Calculated properties

Compound  Case  Theory  Remark  ΔV<sub>vac</sub> relative to the unmodified surface, referenced to the bulk-like potential in the slab interior [eV]
(111) surface of cubic bixbyite In<sub>2</sub>O<sub>3</sub>, initially clean, after substitution of 2 F for each of 0.6 O atoms per nm²  1.78 nm² slab cell  rev-vdW-DF2//r²SCAN+rVV10  -  0.13
silicon (110) surface, fully hydrogen-terminated with one H per top Si atom, after adsorbing 6.4 H per nm²  1.25 nm² slab cell  HSE06//r²SCAN+rVV10  a rebuilt layer, which a real surface needn't reach; r2SCAN+rVV10 missed its lab check on level shifts  0.05
initially bare AlN(10-10), after adsorbing 6.5 HBr per nm²  0.93 nm² cell  rev-vdW-DF2//r²SCAN+rVV10  -  1.90
restructured pre-fluorinated m-ZrO<sub>2</sub>(-111) carrying F, after O-to-F exchange of 3.0 O nm⁻² at 2 F per O removed  1.33 nm² slab cell  r²SCAN+rVV10  a rebuilt layer, which a real surface needn't reach  -0.24
α-quartz SiO2(0001) with 9.7 geminal silanols per nm², after replacing 3.5 OH per nm² by Cl  1.44 nm² cell  HSE06//r²SCAN+rVV10  -  0.12
anatase TiO<sub>2</sub>(101), initially without adsorbates, modified by swapping 5.2 O per square nanometre for 2 F apiece  1.16 nm² slab cell  r²SCAN+rVV10  -  1.90
initially clean α-Al<sub>2</sub>O<sub>3</sub>(0001) after 1:2 replacement of oxygen by chlorine (5.1 O nm⁻² replaced)  1.37 nm² slab cell  r²SCAN+rVV10  a rebuilt layer, which a real surface needn't reach  3.25
4H-SiC(0001), with one H on each top Si atom, after replacing 12.2 H per nm² by F  0.98 nm² slab cell  rev-vdW-DF2//r²SCAN+rVV10  a rebuilt layer, which a real surface needn't reach; on the hexagonally stacked one of this polytype's two terraces; r2SCAN+rVV10 missed its lab check on level shifts  2.18
hydroxylated rutile SnO2(110), with 4.7 terminal OH and 4.7 bridging OH per nm², after adsorbing 1.6 HF per nm²  1.29 nm² slab cell  HSE06//r²SCAN+rVV10  sensitive to the slab's thickness  -0.07
clean surface of amorphous InGaZnO<sub>4</sub> following hydrogen adsorption to a coverage of 12.0 atoms/nm²  1.16 nm² slab cell  RPBE//r²SCAN+rVV10  a rebuilt layer, which a real surface needn't reach; one patch of a glass that a learned potential made  -0.76
aminated monoclinic HfO<sub>2</sub>(001) slab (bridging NH<sub>2</sub>: 3.8 nm⁻², bridging OH: 3.8 nm⁻²) with 7.6 HCl nm⁻² adsorbed  1.05 nm² slab cell  HSE06//r²SCAN+rVV10  a rebuilt layer, which a real surface needn't reach; the starting surface has a lower form  0.52
rearranged NH<sub>2</sub>- and NH-terminated amorphous Si<sub>3</sub>N<sub>4</sub> surface in which 2.6 NH<sub>2</sub> groups per nm² have been replaced by fluorine  1.16 nm² slab cell  HSE06//r²SCAN+rVV10  one patch of a glass that a learned potential made  0.83
GaN(0001) (initially 0.75 ML NH<sub>2</sub> + 0.25 ML NH<sub>3</sub> filling the Ga top sites) with 5.7 F atoms per nm² in place of NH<sub>2</sub>  1.05 nm² slab cell  rev-vdW-DF2//r²SCAN+rVV10  the polar slab has an unscreened field  0.98
hydrogen-terminated (100) surface of Si<sub>0.5</sub>Ge<sub>0.5</sub> in the 2×1 reconstruction, each dimer atom singly capped, following adsorption of 13.1 oxygen atoms per square nanometer  1.23 nm² slab cell  r²SCAN+rVV10  a rebuilt layer, which a real surface needn't reach; one random arrangement of the alloy; this method missed its lab check on level shifts  0.24
monolayer MoS2, after replacing 5.7 S per nm² by Cl  1.40 nm² cell  rev-vdW-DF2//r²SCAN+rVV10  a rebuilt layer, which a real surface needn't reach  -0.62
reconstructed fluorinated wurtzite ZnO(10-10) surface bearing F, after adsorption of 3.0 HF molecules per nm²  1.34 nm² slab cell  RPBE//r²SCAN+rVV10  a rebuilt layer, which a real surface needn't reach  -0.46